## rutile SnO2 [P42/mnm], Mg on Sn's site, net spin 2 μB at charge 0 and 1 μB at charge -1
HSE results
ε(0/-) − E_v: 0.94 eV
E_c − ε(0/-): 1.92 eV

## Si-I, arsenic at a substitutional site paired with a nickel interstitial defect, spin-polarized, total moment 0 μB at charge state +1 and 1 μB at charge state 0
HSE results
remark: the pair isn't bound at some charges; depends on the cell's size
ε(+/0) − E_v: 1.11 eV
E_c − ε(+/0): 0.03 eV

## ordered Hf0.5Zr0.5O2 [Pc], carbon incorporated on the oxygen sublattice paired with tungsten incorporated on the hafnium sublattice, ordered alloy, lowest-energy configuration for each charge state
DD-r²SCAN results
remark: its two charges lie on unlike sites or axes; not checked against measurements
ε(0/-) − E_v: 4.53 eV
∂(ε(0/-1) − E_VBM)/∂P: 27 meV/GPa
pressure coefficient of the energy separation from the (0/-1) level up to the CBM: -14 meV/GPa

## corundum (Al2O3), molybdenum incorporated on the aluminum sublattice, spin-polarized, total moment 0 μB at charge state -3 and 1 μB at charge state -4, not the lowest-energy structure but a metastable one at charge state -3
HSE results
remark: a lower electronic state was found; an unsure charge correction
ε(3-/4-) − E_v: 6.43 eV
E_c − ε(3-/4-): 1.68 eV

## monoclinic ordered Ga0.125Al0.875N [Cm], silver incorporated on the gallium sublattice, ordered alloy
DD-RSH-CAM results
remark: less sure for a partly filled d or f shell
ε(-/2-) − E_v: 2.95 eV
E_c − ε(-/2-): 3.04 eV

## interstitial Co atom in a-SiO2 with an OH:Si ratio of 1:6, cell average, taking the minimum-energy configuration from each cell
PBEsol on r²SCAN geometries results
remark: not checked against measurements; the glass is a bond-switching model; charge or spin leaves the guest in some cells; inside a band
ε(3+/2+) − E_v: -1.26 eV

## interstitial Mo inside the layer of free-standing monolayer MoSi2N4
HSE results
remark: such values missed their lab check
ε(2+/+) − E_v: -0.16 eV
E_c − ε(2+/+): 2.45 eV
position of the +2/+1 defect transition level relative to E_vac: -5.96 eV

## Zr adatom on free-standing monolayer 2H-MoTe2
HSE results
remark: the same atoms are lower as another defect; such values missed their lab check
ε(0/-) − E_v: 1.39 eV
E_c − ε(0/-): 0.18 eV
position of the 0/-1 defect transition level relative to E_vac: -3.82 eV

## zinc-blende GaAs, tellurium incorporated on the arsenic sublattice paired with a hydrogen interstitial defect, lowest-energy structure taken separately for each charge
r²SCAN results
remark: the pair may not be bound
ε(2+/0) − E_v: 0.12 eV
∂(ε(+2/0) − E_VBM)/∂P: -39 meV/GPa
pressure coefficient of the energy separation from the (+2/0) level up to the CBM: 150 meV/GPa

## monoclinic InGaZnO4 [P2/m], silicon incorporated on the gallium sublattice paired with a fluorine interstitial defect, no cation disorder, net spin moment 1 μB in charge state +1 and 0 μB in charge state 0, charge state 0 being a metastable configuration
r²SCAN results
remark: the same atoms are lower as another defect; one charge would lose its carrier to a band; this method missed its lab check
ε(+/0) − E_v: -0.13 eV
E_c − ε(+/0): 1.92 eV

## rhombohedral Sb2Te3 [R-3m], boron incorporated on the tellurium sublattice, 6c site, 3-fold coordinated by antimony, average site–Sb distance 3.00 Å
r²SCAN+rVV10 with HSE06 band edges + a hydrogenic model with r²SCAN's band mass results
remark: an unsure finite-size correction; spin-orbit coupling matters here, and is left out; this method missed its lab check
ε(0/-) − E_v: 0.00 eV
E_c − ε(0/-): 0.43 eV

## cubic ordered AlSb0.125As0.875 [F-43m], carbon incorporated on the aluminum sublattice, ordered-alloy host, Wyckoff position 16e, coordinated by 3 As and 1 Sb (mean bond length 2.49 Å)
G0W0 from r²SCAN + r²SCAN relaxation energies results
remark: not converged with the cell's size; not checked against measurements
ε(+/0) − E_v: 1.37 eV

## wurtzite ZnO [P63mc], Te on O's site, in its lowest form at each charge
HSE results
remark: not checked against measurements
ε(+/0) − E_v: 0.88 eV
∂(ε(+1/0) − E_VBM)/∂P: -5 meV/GPa
pressure coefficient of the energy separation from the (+1/0) level up to the CBM: 21 meV/GPa

## wurtzite BeO [P63mc], vacancy on the beryllium sublattice, spin-polarized, total moment 2 μB at charge state 0 and 1 μB at charge state -1
HSE results
ε(0/-) − E_v: 1.77 eV
E_c − ε(0/-): 7.79 eV

## monoclinic HfO2, fluorine incorporated on the oxygen sublattice paired with indium incorporated on the hafnium sublattice, lowest-energy structure taken separately for each charge
HSE results
remark: its two charges lie on unlike sites or axes; not checked against measurements
ε(0/2-) − E_v: 5.26 eV
∂(ε(0/-2) − E_VBM)/∂P: 14 meV/GPa
pressure coefficient of the energy separation from the (0/-2) level up to the CBM: -14 meV/GPa

## diamond-cubic Ge, arsenic at a substitutional site paired with phosphorus at a substitutional site, spin-polarized, total moment 0 μB at charge state +2 and 1 μB at charge state +1
HISS results
remark: the pair isn't bound at some charges; this method missed its lab check
ε(2+/+) − E_v: 0.37 eV
E_c − ε(2+/+): 0.69 eV

## tetragonal ordered AlSb0.5As0.5 [P-4m2], molybdenum interstitial defect, ordered alloy
r²SCAN+rVV10 with HSE06 band edges results
remark: a lower state may be missing; spin-orbit coupling matters here, and is left out; less sure for a partly filled d or f shell
ε(+/0) − E_v: 0.84 eV
E_c − ε(+/0): 0.49 eV

## cubic ordered Ga0.75Al0.25P [P-43m], tellurium incorporated on the phosphorus sublattice, ordered alloy
HSE06 + a hydrogenic model with r²SCAN's band mass results
remark: this method missed its lab check
ε(+/0) − E_v: 2.25 eV
E_c − ε(+/0): 0.04 eV

## inverse spinel Zn2SnO4 [P4122], titanium incorporated on the zinc sublattice, Wyckoff 4a site, 6-fold coordinated by O, mean neighbour distance 2.13 Å
HSE results
remark: less sure for a partly filled d or f shell; the host's gap may be too narrow; this method missed its lab check
ε(2+/+) − E_v: 2.78 eV
E_c − ε(2+/+): 0.53 eV

## excess Sn atom dissolved in methylated organosilicate (SiCOH), one –CH3 per Si, cell average, taking the minimum-energy configuration from each cell
HSE06 on r²SCAN geometries results
remark: not checked against measurements; the glass is a bond-switching model
ε(2+/+) − E_v: 2.24 eV
ε(+/0) − E_v: 3.07 eV

## rutile (TiO2), chromium incorporated on the titanium sublattice, spin-polarized, total moment 2 μB at charge state 0 and 3 μB at charge state -1
HISS results
remark: depends on the cell's size; this method missed its lab check
ε(0/-) − E_v: 1.08 eV
E_c − ε(0/-): 3.07 eV

## tetragonal SrTiO3, iridium incorporated on the titanium sublattice, spin-polarized, total moment 3 μB at charge state +2 and 2 μB at charge state +1
r²SCAN results
remark: depends on the cell's size; may include a distortion of the host itself; this method missed its lab check
ε(2+/+) − E_v: 0.87 eV
E_c − ε(2+/+): 1.43 eV

## low quartz (SiO2), fluorine incorporated on the oxygen sublattice paired with germanium incorporated on the silicon sublattice, lowest-energy structure taken separately for each charge
HSE results
remark: not checked against measurements
ε(+/0) − E_v: 3.98 eV
∂(ε(+1/0) − E_VBM)/∂P: 152 meV/GPa
pressure coefficient of the energy separation from the (+1/0) level up to the CBM: -47 meV/GPa

## zinc-blende ZnS, scandium incorporated on the zinc sublattice, lowest-energy structure taken separately for each charge
r²SCAN results
remark: not checked against measurements
ε(+/0) − E_v: 2.63 eV
∂(ε(+1/0) − E_VBM)/∂P: -10 meV/GPa
pressure coefficient of the energy separation from the (+1/0) level up to the CBM: 68 meV/GPa
measured: ZnS (phase not stated): defect level below the conduction band = 0.35 eV (for Sc, donor, Zn site)